Calculated properties

compound  system  theory  remark  result
N_O substitution in the Ru(0001)/amorphous SiO2/Ru(0001) sandwich containing 1.1 extra O per nm²  N = 10.5×10¹³ cm⁻², 1.2 Å from the electrode's outermost plane at interface 1, site with 1 Ru and 1 Si bonds  DFT-PBEsol  one site in one model; the defect moves or rebonds away from this site  change in the electrode's Bader electron count caused by the defect -0.17; charge state of the N atom by Bader charge partitioning -1.42 e
N at O's lattice site in an m-HfO2(001) stack between Ti3AlC(001) electrodes  N = 7.5×10¹³ cm⁻², 1.7 Å from the electrode's outermost plane at interface 1, site with 2 Hf and 1 Ti bonds  LAK  one site in one model; the defect moves or rebonds away from this site  change in the electrode's Bader electron count caused by the defect -0.86; charge state of the N atom by Bader charge partitioning -2.03 e
Cl at O's lattice site in an m-HfO2(010) stack between Pt(111) electrodes  N = 9.4×10¹³ cm⁻², 2.1 Å from the electrode's outermost plane at interface 1, site with 2 Hf and 1 Pt bonds  DFT-HSE06  one site in one model; run without spin  change in the electrode's Bader electron count caused by the defect 0.38; charge state of the Cl atom by Bader charge partitioning -0.62 e
interstitial O in a stack of monoclinic ZrO2(010) between TiN(001) electrodes with 5.5 more O per nm²  1.8 Å from the electrode's outer plane at interface 2, 9.2×10¹³ per cm²  DFT-r2SCAN  one site in one model; the defect moves or rebonds away from this site  change in the electrode's Bader electron count caused by the defect -0.87; d_min of the O atom (bond to Ti) 1.76 Å; charge state of the O atom by Bader charge partitioning -1.11 e
O vacancy in a stack of orthorhombic Hf0.5Zr0.5O2 between TiN(111) electrodes  host: orthorhombic Hf0.5Zr0.5O2, site coordination: 2 Hf + 1 Zr, distance from electrode surface plane: 3.6 Å at interface 2, density: 6.3×10¹³ cm⁻²  DFT-HSE06  one site in one model; includes a false magnetism of the electrode  change in the electrode's Bader electron count caused by the defect 0.04; closest Hf···Zr contact across the vacant site 3.44 Å
La on Si's site in a stack of amorphous SiO2 between W(110) electrodes with 1.8 more O per nm²  9.5 Å from the electrode's outer plane at interface 1, in the amorphous SiO2, at a site bonded to 4 O, 8.8×10¹³ per cm²  LAK  one site in one model; unstable Bader basins  change in the electrode's Bader electron count caused by the defect -0.40; charge state of the La atom by Bader charge partitioning 2.22 e
C on O's site in a stack of amorphous HfO2 between TaN(001) electrodes  2.1 Å from the electrode's outer plane at interface 1, at a site bonded to 3 Hf + 1 Ta, 8.0×10¹³ per cm²  DFT-r2SCAN  one site in one model  change in the electrode's Bader electron count caused by the defect 0.02; d_min of the C atom (bond to Ta) 2.06 Å; charge state of the C atom by Bader charge partitioning -1.86 e
F on O's site in a stack of amorphous ZrO2 between Pt(111) electrodes  2.4 Å from the electrode's outer plane at interface 1, at a site bonded to 1 Pt + 3 Zr, 9.9×10¹³ per cm²  DFT-r2SCAN  one site in one model  change in the electrode's Bader electron count caused by the defect 0.37; d_min of the F atom (bond to Zr) 2.15 Å; charge state of the F atom by Bader charge partitioning -0.80 e
Nb replacing Al in the Mo(110) / a-Al2O3 / Mo(110) stack with 6.2 O atoms per nm² in excess  2.1 Å off the electrode's outermost plane at interface 1, site: 5 O, 8.9×10¹³ per cm²  DFT-PBEsol  one site in one model  change in the electrode's Bader electron count caused by the defect 0.26; charge state of the Nb atom by Bader charge partitioning 1.95 e
oxygen vacancy in TaN(001)/amorphous SiO2/TaN(001) capacitor stack with 4.0 nm⁻² of additional oxygen  site in the amorphous SiO2 film with 2 Si bonds, 3.9 Å from the electrode's outermost plane at interface 1, 8.0×10¹³ cm⁻²  DFT-r2SCAN  one site in one model  change in the electrode's Bader electron count caused by the defect -0.01; shortest distance across the vacancy, Si-Si 2.41 Å
La on Hf's site in a stack of amorphous HfO2 and amorphous SiO2 between TiN(001) electrodes with 1.7 more O per nm²  2.9 Å from the electrode's outermost atomic layer at interface 1 with the amorphous HfO2, bonded to 1 N plus 6 O, 8.6×10¹³ cm⁻²  DFT-PBEsol  one site in one model  change in the electrode's Bader electron count caused by the defect -0.45; charge state of the La atom by Bader charge partitioning 2.00 e
interstitial C in a stack of monoclinic HfO2(010) between TiN(001) electrodes  2.1 Å from the electrode's outer plane at interface 1, 9.4×10¹³ per cm²  DFT-PBEsol  one site in one model; the defect moves or rebonds away from this site; includes another atom's leaving its site  change in the electrode's Bader electron count caused by the defect -1.45; charge state of the C atom by Bader charge partitioning -1.67 e
an O vacancy in a stack of amorphous SiO2 between Pt(111) electrodes  1.7 Å from the electrode's outer plane at interface 2, at a site bonded to 2 Pt + 1 Si, 9.9×10¹³ per cm²  DFT-PBEsol  one site in one model  change in the electrode's Bader electron count caused by the defect 0.91
an O vacancy in a stack of orthorhombic Hf0.5Zr0.5O2 between W(001) electrodes with 6.0 more O per nm²  2.1 Å from the electrode's outer plane at interface 1, at a site bonded to 1 W + 2 Zr, 7.5×10¹³ per cm²  DFT-HSE06  one site in one model  change in the electrode's Bader electron count caused by the defect 0.94
interstitial O in a stack of monoclinic HfO2(010) between Mo(110) electrodes  1.5 Å from the electrode's outer plane at interface 1, 9.4×10¹³ per cm²  DFT-PBEsol  one site in one model  change in the electrode's Bader electron count caused by the defect -0.89; charge state of the O atom by Bader charge partitioning -1.29 e
H interstitial in a stack of amorphous Al2O3 between two TiN(001) electrodes  interface 1, 1.1 Å from the electrode's surface plane, 8.6×10¹³ /cm²  LAK  one site in one model  change in the electrode's Bader electron count caused by the defect 0.32; charge state of the H atom by Bader charge partitioning 0.35 e
oxygen vacancy in W(110)/a-Al2O3/W(110) stack  N = 8.8×10¹³ cm⁻², 1.3 Å from the electrode's outermost plane at interface 2, site with 1 Al and 3 W bonds  DFT-r2SCAN  one site in one model  change in the electrode's Bader electron count caused by the defect 1.02; shortest distance across the vacancy, W-W 2.71 Å
oxygen vacancy in Pt(111)/a-Al2O3/Pt(111) stack  site in the amorphous Al2O3 film with 3 Al bonds, 3.2 Å from the electrode's outermost plane at interface 1, 9.9×10¹³ cm⁻²  DFT-r2SCAN  one site in one model; the defect moves or rebonds away from this site  change in the electrode's Bader electron count caused by the defect 1.25; shortest distance across the vacancy, Al-Al 3.14 Å
oxygen vacancy in Ru(0001)/a-Al2O3/Ru(0001) stack  site in the amorphous Al2O3 film with 3 Al bonds, 7.5 Å from the electrode's outermost plane at interface 2, 10.5×10¹³ cm⁻²  DFT-r2SCAN  one site in one model  change in the electrode's Bader electron count caused by the defect 1.50; shortest distance across the vacancy, Al-Al 3.46 Å
F on O's site in a stack of amorphous Ta2O5 between TiN(001) electrodes with 5.2 more O per nm²  2.0 Å from the electrode's outer plane at interface 1, at a site bonded to 1 Ta + 1 Ti, 8.6×10¹³ per cm²  LAK  one site in one model  change in the electrode's Bader electron count caused by the defect 0.36; charge state of the F atom by Bader charge partitioning -0.78 e
an O vacancy in a stack of monoclinic HfO2(010) between W(110) electrodes with 5.6 more O per nm²  3.9 Å from the electrode's outer plane at interface 1, in the monoclinic HfO2, at a site bonded to 3 Hf, 9.4×10¹³ per cm²  LAK  one site in one model  change in the electrode's Bader electron count caused by the defect 1.11
interstitial Cl in a metal/insulator/metal stack of amorphous SiO2 between Mo(110) electrodes, with 1.8 more O per nm²  interface 1, 1.9 Å from the electrode's surface plane, 8.9×10¹³ /cm²  DFT-HSE06  one site in one model  change in the electrode's Bader electron count caused by the defect -0.55; charge state of the Cl atom by Bader charge partitioning -0.60 e
interstitial F in a TiN(001)/a-SiO2/TiN(001) stack with an excess of 1.7 O per nm²  interface 1, 2.0 Å from the electrode's surface plane, 8.6×10¹³ /cm²  DFT-HSE06  one site in one model  change in the electrode's Bader electron count caused by the defect -0.73; charge state of the F atom by Bader charge partitioning -0.85 e
Al at Hf's lattice site in an m-HfO2(001) stack between TaC(001) electrodes  N = 7.5×10¹³ cm⁻², 2.2 Å from the electrode's outermost plane at interface 1, site with 1 C and 5 O bonds  DFT-r2SCAN  one site in one model  change in the electrode's Bader electron count caused by the defect -0.23; d_min of the Al atom (bond to O) 1.81 Å; charge state of the Al atom by Bader charge partitioning 2.55 e